Simulation summary

compound; case; theory; electronic density of states near the Fermi level (within about 0.2 eV) [states/eV per atom]; mean Fermi velocity ⟨v_F⟩ [10⁵ m/s]; spin polarisation in the vicinity of the Fermi level [%]; highest spin moment of any atom [μB]
1T-vanadium disulfide; ε_[11-20] = -1.2%, uniaxial; r2SCAN-L; 0.399; 2.391; 19.69; 0.931